DFT results

## FeCo in Pm-3m, on the lattice of TiCo
DFT-r2SCAN results
G_Hill: 77.35 GPa
Hill-averaged Young's modulus: 179.5 GPa
elastic stiffness constant C11: 169.2 GPa
elastic stiffness constant C12: 47.35 GPa
elastic stiffness constant C44: 90.74 GPa
largest single-site spin moment (m_max): 3.182 Bohr magnetons
measured: unstrained FeCo (Pm-3m): ordered moment = 2.9 μB (for Fe)